First-principles data

Compound  Space group  Method  max. thickness-shear k² [%]  Maximum e$_{31}$,f [C/m2]  (e$_{31}$,f²/ε)_max [GPa]
P$_2$TeS$_6$  R3, No. 146  r²SCAN+rVV10 and r²SCAN  26.1  1.57  8.4
NbOF$_3$  P2$_1$2$_1$2$_1$, No. 19  r2SCAN  7.1  0.51  3.7
NaSb3F10  P63  r2SCAN  8.5  0.14  0.31
AlPd$_2$Zr$_2$Sb  I-42d, No. 122  r2SCAN  0.6  0.31  0.46
FeGe$_4$P$_4$  P1, No. 1  r2SCAN  0.2  0.24  0.31
AlCuP$_2$Se$_6$  R3, No. 146  r²SCAN+rVV10 and r²SCAN  0.4  0.15  0.23
InSbP$_4$O$_{14}$  Pna2$_1$, No. 33  r2SCAN  0.0  0.05  0.05
Al$_2$MgTe$_4$  I-4, No. 82  r²SCAN+rVV10 and r²SCAN  0.8  0.13  0.22
alpha-TeO$_2$  -  r2SCAN  0.7  0.29  0.5
RbGeB$_3$O$_7$  Pna2$_1$, No. 33  r2SCAN  0.9  0.14  0.4
CdBeTe2  Pmc21  r²SCAN+rVV10 and r²SCAN  0.2  0.06  0.04
AlCd$_2$AgO$_4$  I-42m, No. 121  r2SCAN  18.5  0.94  7.5